Computed values

HSE06 run on triclinic Cs3CuF6 [P-1], under 4 GPa finished: volume = 19.0 Å³/atom
WC run on NiSiO3 [R-3], -2.25% uniaxial strain along [0001] finished: net moment = 0.40 μB/atom
PET-OMAD-S (machine-learned potential) run on tetragonal Rb2HgSnTe4 [I-42m] finished: energy of formation = -0.39 eV/atom
PBEsol run on monoclinic CaGa2O4 [P2_1/m], lattice fixed to that of CaAl2O4 (remark: without LO-TO splitting) finished: top optical phonon = 780 cm-1
PBEsol run on In3P2 [R-3m] finished: lowest optical phonon at the zone centre (negative if imaginary) = 67.83 cm⁻¹
PET-MAD-S 1.6 (machine-learned potential) run on cubic Fr2RbBiF6 [Fm-3m] finished: bulk modulus = 31 GPa
HSE06 run on monoclinic Cu2Ga2SeSTe2 [C2] finished: density = 5.482 g/cm³, mean distance to the nearest neighbour = 2.415 Å, lattice constant a = 12.74 Å, lattice constant b = 5.835 Å, lattice constant c = 5.766 Å, β of the conventional cell = 116.5 °
r²SCAN run on tetragonal BeZnS2 [P-4m2] finished: lattice constant a = 3.610 Å, lattice constant c = 5.186 Å, density = 3.404 g/cm³, mean distance to the nearest neighbour = 2.184 Å, shortest distance from Zn to its first shell of neighbours = 2.307 Å, longest distance from Zn to its first shell of neighbours = 2.307 Å
HSE06 run on tetragonal Bi2O2Te [I4/mmm], -0.8% biaxial strain parallel to (001) finished: calculated band gap = 0.17 eV
HSE06+D3 run on TeS2 [R-3m], -3% biaxial strain in the (0001) plane, other dimensions held finished: calculated smallest direct gap = 1.123 eV, energy relative to the unstrained cell = 18.73 meV/atom, mean in-plane stress, positive in tension = -4.223 GPa
r²SCAN run on orthorhombic Pb2IrO3 [Immm] finished: density of states within about 0.2 eV of the Fermi level = 0.277 states/eV per atom
HSE06 run on tetragonal Ti2NbSi2 [P4/mbm] finished: elastic constant C33 = 221.1 GPa, elastic constant C44 = 129.1 GPa, Poisson's ratio (Hill average) = 0.231, longitudinal speed of sound in a polycrystal = 7.819 km/s, transverse speed of sound in a polycrystal = 4.624 km/s, elastic Debye temperature = 615.9 K
PET-MAD-S 1.6 (machine-learned potential) run on cubic MgTiAuCu [F-43m] finished: bulk modulus = 101 GPa
r²SCAN run on ilmenite TiFeO3 [R-3] finished: net moment = 0.80 μB/atom
r2SCAN+SOC run on Zr3TiBi2Sb2 [P3m1] finished: density of states within about 0.2 eV of the Fermi level = 0.434 states/eV per atom
PBEsol run on cubic AgBC4N4 [P-43m] finished: volume = 18.4 Å³/atom
HSEsol run on tetragonal Mg6AgGa [I4/mmm] finished: density of states within about 0.2 eV of the Fermi level = 0.305 states/eV per atom
vdW-DF2 run on trigonal CaNi2AgZn2 [P-3m1] finished: energy of formation = -0.22 eV/atom
PET-OMAD-S (machine-learned potential) run on rhombohedral In3Ga2N4As [R3m], uniaxial [0001] strain of +1.5% finished: lowest optical phonon at the zone centre (negative if imaginary) = 43.48 cm⁻¹
r²SCAN run on hexagonal ReIn [P6/mmm] finished: volume = 20.4 Å³/atom
WC run on rhombohedral NiAg [R-3m] finished: density of states within about 0.2 eV of the Fermi level = 1.123 states/eV per atom, mean Fermi velocity = 2.640 10⁵ m/s, spin polarisation near the Fermi level = -66.31 %, largest spin moment on one atom = 0.574 μB
LDA run on monoclinic Cs2Na3LiAs2 [Pm] finished: mean electron mass = 0.11 m_e
PBEsol run on rhombohedral Zn2AlBiO6 [R3] (remark: doubtful) finished: static permittivity = 16.9
r²SCAN run on wurtzite MgSe [P63mc], -0.75% biaxial strain in the (11-20) plane finished: volume = 26.1 Å³/atom